Q: What does r2SCAN with HSE06's shift give for melt-quenched amorphous (SnO2)0.663(In2O3)0.227(ZnO)0.11 (remark: a learned potential made the glass)?
A: The n(633 nm) is 2.113.

Q: What does r2SCAN with HSE06's shift give for melt-quenched amorphous 89.5SiO2·6.6Li2O·3.9B2O3 (remark: a learned potential made the glass)?
A: The computed Tauc gap energy E_T is 7.46 eV and the n(633 nm) is 1.485.

Q: What does r2SCAN give for melt-quenched amorphous W54Ta33N13 (remark: a learned potential made the glass)?
A: The ρ is 16.87 g cm⁻³, the ⟨CN⟩ is 11.8, the average nearest-neighbor bond length is 2.847 Å and the formation energy per atom is 0.0598 eV per atom.

Task: estimate the r2SCAN with HSE06's shift result for melt-quenched amorphous 25La2O3·43.7SrO·21.2ZrO2·10HfO2 (remark: a learned potential made the glass).
Answer: computed Tauc gap energy E_T 4.92 eV and n(633 nm) 1.989

Q: What does r2SCAN with HSE06's shift give for melt-quenched amorphous Si36C29H35 (at.%, ρ = 2.078 g/cm³) (remark: a learned potential made the glass; this method failed a lab check: refractive index)?
A: The n(633 nm) is 2.271.

Task: estimate the r2SCAN with HSE06's shift result for melt-quenched amorphous 50Al2O3·50Nb2O5 (remark: a learned potential made the glass).
Answer: computed Tauc gap energy E_T 4.57 eV and n(633 nm) 1.944

Q: What does r2SCAN give for melt-quenched amorphous (SnO2)0.66(ZnO)0.277(In2O3)0.064 (remark: a learned potential made the glass)?
A: The static k value is 14.7.

Q: What does r2SCAN with HSE06's shift give for amorphous Ge44Te56 (remark: a learned potential made the glass; this method failed a lab check: Tauc gap, between like materials)?
A: The computed Tauc gap energy E_T is 0.423 eV.

Q: What does r2SCAN give for amorphous Si36Ca35Al29 oxide (remark: a learned potential made the glass)?
A: The static k value is 8.20.

Task: estimate the r2SCAN with HSE06's shift result for melt-quenched amorphous Ge40Te35S25 (remark: a learned potential made the glass; this method failed a lab check: Tauc gap, between like materials).
Answer: computed Tauc gap energy E_T 0.533 eV

Q: What does a learned potential give for amorphous As30Ge20Te50?
A: The ρ is 5.144 g cm⁻³, the number density of atoms is 30.73 atoms/nm³ and the ⟨r⟩ is 2.771.

Task: estimate the r2SCAN+rVV10 result for melt-quenched amorphous Hf0.55Zr0.45O1.581N0.279 (remark: a learned potential made the glass).
Answer: ρ 7.852 g cm⁻³, modulus of elasticity in tension 143 GPa, mean cation coordination number 6.31, average nearest-neighbor bond length 2.128 Å and formation energy per atom -3.36 eV per atom

Q: What does r2SCAN with HSE06's shift give for melt-quenched amorphous 78SiO2·22Al2O3 (remark: a learned potential made the glass)?
A: The computed Tauc gap energy E_T is 6.50 eV and the n(633 nm) is 1.515.

Task: estimate the r2SCAN result for melt-quenched amorphous 66.7Al2O3·33.3MgO (remark: a learned potential made the glass).
Answer: static k value 8.56

Q: What does r2SCAN+rVV10 give for melt-quenched amorphous 50.8Nb2O5·38.7SiO2·10.5La2O3 (remark: a learned potential made the glass)?
A: The ρ is 4.113 g cm⁻³, the modulus of elasticity in tension is 63.7 GPa, the mean cation coordination number is 5.38, the average nearest-neighbor bond length is 1.990 Å and the formation energy per atom is -2.98 eV per atom.

Task: estimate the r2SCAN with HSE06's shift result for melt-quenched amorphous 46.5In2O3·32.6SnO2·8.5Ga2O3·12.4ZnO (remark: a learned potential made the glass).
Answer: n(633 nm) 2.115